Simulation summary

HfZr2Ir2Cu (space group C2/m) was studied in DFT (r2SCAN) (remark: doubtful: the cell and its end members may not have kept one structure), where its enthalpy of mixing ΔH_mix from the Cmmm end members Zr3Ir2Cu and Hf3Ir2Cu equals -2.304 meV atom⁻¹.